DFT results

rubidium mercury indium iodide RbHgInI₄ [C2/m, monoclinic] by r2SCAN+rVV10 → shortest In–I bond length 2.72 angstrom, dNN(Hg–Hg) 3.30 angstrom, shortest Rb–I bond length 3.65 angstrom